Within r²SCAN+rVV10, the reaction O-H* + MoO2Cl2 → O-MoO2Cl* + HCl at a full inhibitor layer of methanesulfonic acid (bound by MeSO3H + OH* → CH3SO3* + H2O; 3.4 per nm²), less one molecule per cell, on amorphous SiO2 with 4.1 OH per 100 Å² of surface (1.45 nm² cell) (remark: one patch of a glass that a learned potential made; the slab has a lower form) is found to have a reacting H-Cl distance at the transition state of 1.39 Å, a reacting Mo-O distance at the transition state of 2.02 Å, a reacting O-H distance at the transition state of 1.40 Å and a reacting Mo-Cl distance at the transition state of 2.83 Å.
The reaction O-H* + WCl5 → O-WCl4* + HCl at a full inhibitor layer of acetic acid (bound by AcOH + OH* → C2H3O2* + H2O; 5.4 per nm²) on amorphous Al2O3 with 7.2 OH per nm² (1.11 nm² cell) was studied in r²SCAN+rVV10 (remark: a surface atom is drawn up, over an unknown barrier; an unconfirmed saddle; one patch of a glass that a learned potential made; other bonds change too; the reference layer relaxed to a lower form; the slab has a lower form), where its reacting H-Cl distance at the transition state equals 1.45 Å, its reacting W-O distance at the transition state equals 1.86 Å, its reacting O-H distance at the transition state equals 1.35 Å and its reacting W-Cl distance at the transition state equals 2.76 Å.